Task: estimate the r2SCAN result for a (100) slab of BaMn2Ge2 in I4/mmm, no. 139 (8.1 Å thin film).
Answer: work function Φ 3.33 eV

Q: What does PBEsol give for a (10-10)-oriented slab of Pt3GeBi5 (film thickness ~11 Å, plane indexed on the ordered lattice)?
A: The work function Φ is 4.26 eV.

Q: What does TPSS give for a (110) slab of Pb2CdSeTe2 in C2/m, no. 12 (8.3 Å thin film) (remark: doubtful: it includes the strain energy of another functional's geometry)?
A: The surface energy per unit area is 0.17 J m-2.

Task: estimate the LDA result for a (10-10) slab of CsIBr2 in R-3m, no. 166 (11.1 Å thin film).
Answer: CBM depth below vacuum 4.21 eV

Task: estimate the r2SCAN result for a (11-20) slab of Ga3B2P3Sb2 in R3m, no. 160 (3.8 Å thin film).
Answer: computed min. direct gap 1.501 eV

Q: What does PBEsol give for ZrHf2S in Cmcm?
A: The elastic Debye temperature θD is 307.2 K.

Task: estimate the r2SCAN+rVV10 result for the point defect Ga_Cr in MgCrO3 in R-3, no. 148 (site fraction 1/8).
Answer: D(E) averaged from about 0.4 eV below to about 0.4 eV above EF 0.254 states/eV per atom, spin polarisation near the Fermi level 100 %, net spin magnetisation per cell 13 μ_B and maximum local spin moment 1.718 μ_B

Task: estimate the MS0 result for a (010) slab of Ag2SnSe3 in Fdd2, no. 43 (6.4 Å thin film) (remark: doubtful: it includes the strain energy of another functional's geometry).
Answer: surface energy per unit area 0.28 J m-2

Task: estimate the HSE06 result for the (010) surface of orthorhombic CoSe2 in Pnnm (14.3 Å film).
Answer: D(E) averaged from about 0.2 eV below to about 0.2 eV above EF 0.305 states/eV per atom

Q: What does LDA give for a neutral In vacancy (next to 2 P and 2 Sb) in In6NPSb4 in Pmm2 (24-atom cell, from the pure elements) (remark: doubtful: it includes the strain energy of another functional's geometry)?
A: The formation enthalpy is 3.10 eV.

Q: What does EAM (force field) give for MgPt4Pd4 in I4/mmm, no. 139?
A: The bulk modulus B is 190 GPa.

Task: estimate the r2SCAN result for Si substituting for Al in Na3AlF6 in P21/c (1 in 4).
Answer: lattice parameter a 5.431 Å, lattice constant b 5.642 Å, length of lattice vector c 9.482 Å, mean dopant–neighbour distance over the 6 closest atoms 1.710 Å and change in cell volume per atom 3.599 %

Task: estimate the r2SCAN result for the point defect Sb_Si in SiBi3S6 in Cmc21, no. 36 (site fraction 1/4).
Answer: ΔE_sub 0.47 eV

Q: What does r2SCAN give for the point defect In_Pd (site 1 of 4) in Pd9CuSn2 in P4/mmm, no. 123 (site fraction 1/18)?
A: The D(E) averaged from about 0.4 eV below to about 0.4 eV above EF is 0.582 states/eV per atom.

Task: estimate the HSE06 result for O substituting for N (site 5 of 6) in TaMo7N8 in Cm (1 in 16).
Answer: ΔE_sub -1.26 eV

Q: What does HSE06 give for TaNbN2 in P-62m, no. 189?
A: The D(E) averaged from about 0.4 eV below to about 0.4 eV above EF is 0.030 states/eV per atom.